Compound & Space group & Case & Method & Remark & Result \\
\hline
As2NbTe3 & No. 164 & - & rev-vdW-DF2 & - & volume 25.3 Å³ per atom \\
AuCuPd2Sn4 & No. 162 & - & r²SCAN & - & volume 20.4 Å³ per atom \\
NbSnTi2 & No. 131 & on the lattice of Ti2VSn & r²SCAN & - & mean distance to the nearest neighbour 2.657 Å; mean distance from the Nb site to its 14 nearest neighbours 3.003 Å \\
C8H8OS2 & No. 2 & - & r2SCAN+D3(BJ)-ATM & doubtful: the cell may not be fully relaxed & electron effective mass 4.58 electron masses \\
CoLi2Mn & No. 123 & - & rVV10 & - & magnetic moment 1.01 μB per atom \\
Cu3Mg4Ru & No. 123 & - & HSE06 & - & calculated band gap 0.00 eV \\
SnSb3 & Pmm2 & - & r²SCAN & - & density 6.551 g/cm³; lattice constant a 4.325 Å; lattice constant b 6.052 Å; lattice constant c 4.687 Å; shortest distance from Sn to another atom 2.925 Å \\
NOZr4 & No. 109 & -3% uniaxial strain along [001], other dimensions held & r²SCAN & - & energy relative to the unstrained cell 16.98 meV/atom; uniaxial stress, positive in tension -11.47 GPa \\
C26H18N4Ni & No. 36 & at 6 GPa & rVV10 & doubtful: the cell isn't fully relaxed & hole mass (harmonic mean over directions) 2.006 m_e \\
ZrMnPt2 & I-4m2 & spins parallel & r²SCAN & - & density of states within about 0.4 eV of the Fermi level 0.359 states/eV per atom; spin polarisation near the Fermi level -25.57 %; largest spin moment on one atom 3.970 μB \\
Cu7Ru & No. 225 & - & PET-OMat-S (machine-learned potential) & without LO-TO splitting & highest zone-center phonon 263 cm⁻¹ \\
Cu2GaTe4Zn & No. 40 & - & r²SCAN & - & density 5.943 g/cm³; mean distance to the nearest neighbour 2.561 Å; lattice constant a 8.439 Å; lattice constant b 8.522 Å; lattice constant c 12.01 Å \\
AlGeS3 & No. 162 & - & rev-vdW-DF2 & - & elastic constant C13 7.95 GPa; elastic constant C33 35.38 GPa; elastic constant C44 3.37 GPa; Poisson's ratio (Hill average) 0.288 \\
Ga4AlBN4Sb2 & Cm & - & HSE06 & doubtful: it includes the strain energy of another functional's geometry & formation energy -0.05 eV per atom \\
FeGa2MnNi4 & No. 123 & +3% uniaxial strain along [001] & SevenNet-0 (machine-learned potential) & - & energy relative to the unstrained cell 1.361 meV/atom; uniaxial stress, positive in tension 1.318 GPa \\
AsAu3KNa2P & No. 1 & - & r²SCAN & doubtful: it includes the strain energy of another functional's geometry & formation energy -0.51 eV per atom \\